Computed values

With DFT-HSE06, we obtain for a lithium dopant on a magnesium site (Li_Mg) in normal spinel magnesium aluminate an off-center distance of the Li dopant, charge state +1 of 0.27 Å.